DFT results

formula; symmetry; method; result; experiment
monoclinic vanadium(IV) telluride; C2/m; r2SCAN+rVV10; "theoretical density 6.50 g/cc; energy relative to competing phases 95 meV/atom; E_coh 3.74 eV atom⁻¹; N(E_F) 0.52 per eV per atom"; -
tetragonal InPt2Y2; P4/mbm; DFT-r2SCAN; "theoretical density 10.32 g/cc; E_coh 5.59 eV atom⁻¹; N(E_F) 0.57 per eV per atom"; -
Sr2RhO4; I41/acd; DFT-r2SCAN; "theoretical density 5.93 g/cc; energy relative to competing phases -18 meV/atom; E_coh 5.12 eV atom⁻¹; N(E_F) 0.37 per eV per atom"; -
orthorhombic Ga2SrTe2Se2; Cccm; r2SCAN+rVV10; "theoretical density 5.07 g/cc; energy relative to competing phases 21 meV/atom; E_coh 3.67 eV atom⁻¹"; -
trigonal HgGdNaF6; P3; DFT-r2SCAN; "theoretical density 7.22 g/cc; energy relative to competing phases -4 meV/atom; E_coh 4.38 eV atom⁻¹"; -
monoclinic AgGe2Te3; C2/m; DFT-r2SCAN; "theoretical density 5.71 g/cc; energy relative to competing phases 71 meV/atom; E_coh 2.91 eV atom⁻¹"; -
monoclinic Rh31TiMg32Si32; Cm; DFT-r2SCAN; "theoretical density 5.52 g/cc; energy relative to competing phases 16 meV/atom; E_coh 4.66 eV atom⁻¹; N(E_F) 0.37 per eV per atom"; -
monoclinic SrP2; P2_1/c; DFT-r2SCAN; "theoretical density 3.38 g/cc; energy relative to competing phases -1 meV/atom; E_coh 3.81 eV atom⁻¹"; -
Nb3Mo2O12; Pbcn; DFT-r2SCAN; "theoretical density 3.65 g/cc; energy relative to competing phases 154 meV/atom; E_coh 6.25 eV atom⁻¹; N(E_F) 0.27 per eV per atom"; -
ThNbC2; R-3m; DFT-r2SCAN; "theoretical density 9.95 g/cc; E_coh 7.32 eV atom⁻¹; N(E_F) 0.361 per eV per atom"; -
trigonal Sc3P2Se; P-3m1; DFT-r2SCAN; "theoretical density 3.95 g/cc; energy relative to competing phases 9 meV/atom; E_coh 5.38 eV atom⁻¹; N(E_F) 0.24 per eV per atom"; -
NaB6; Pm-3m; DFT-r2SCAN; "theoretical density 2.04 g/cc; energy relative to competing phases 37 meV/atom; E_coh 5.52 eV atom⁻¹; N(E_F) 0.15 per eV per atom"; NaB6 (phase not stated): density 2.12 g/cm³ (300 K, pycnometric)
Zr7Mo16SiO64; C2/m; rev-vdW-DF2; "theoretical density 3.81 g/cc; energy relative to competing phases 30 meV/atom"; -
tetragonal Au8Ag7TlF32; I422; PBE0; "theoretical density 6.70 g/cc; energy relative to competing phases 3 meV/atom"; -
orthorhombic Freon 13; Cmc2_1; r2SCAN+rVV10; "theoretical density 2.28 g/cc; energy relative to competing phases 19 meV/atom; E_coh 3.92 eV atom⁻¹"; -
tetragonal gallium monotelluride; I4/mcm; r2SCAN+rVV10; "theoretical density 5.92 g/cc; energy relative to competing phases 185 meV/atom; E_coh 3.00 eV atom⁻¹"; GaTe (monoclinic, C2/m): density 5.44 g/cm³
tetragonal silver indium ditelluride; P-4m2; r2SCAN+rVV10; "theoretical density 5.94 g/cc; E_coh 3.02 eV atom⁻¹"; "AgInTe2 (I-42d): cohesive energy 2.68 eV per atom (mass spectrometry); AgInTe2 (chalcopyrite, I-42d): density 6.12 g/cm³ (X-ray)"
triclinic Sn2ZrF8; P-1; r2SCAN+rVV10; "theoretical density 4.65 g/cc; energy relative to competing phases 40 meV/atom; E_coh 4.97 eV atom⁻¹"; -
orthorhombic Sn2NiLa; Cmcm; r2SCAN+rVV10; "theoretical density 7.77 g/cc; energy relative to competing phases -25 meV/atom; E_coh 4.75 eV atom⁻¹; N(E_F) 0.47 per eV per atom"; -
monoclinic dialuminum tritelluride; Cc; r2SCAN+rVV10; "theoretical density 4.55 g/cc; energy relative to competing phases 5 meV/atom; E_coh 3.52 eV atom⁻¹"; "Al2Te3 (hexagonal): density 4.5 g/cm³ (298 K); Al2Te3 (phase not stated): cohesive energy 3.36 eV per atom (heats of formation)"
orthorhombic MoTi2C3; Pnma; DFT-r2SCAN; "theoretical density 6.21 g/cc; energy relative to competing phases 78 meV/atom; E_coh 6.99 eV atom⁻¹; N(E_F) 0.28 per eV per atom"; -
monoclinic W2NdRbO8; C2/c; DFT-r2SCAN; "theoretical density 7.14 g/cc; energy relative to competing phases -35 meV/atom"; -
orthorhombic SrSiN2; Cmce; DFT-r2SCAN; "theoretical density 4.35 g/cc; E_coh 5.40 eV atom⁻¹"; -
hexagonal IrMg4La; P-62m; DFT-r2SCAN; "theoretical density 5.17 g/cc; energy relative to competing phases 56 meV/atom; E_coh 3.28 eV atom⁻¹; N(E_F) 0.73 per eV per atom"; -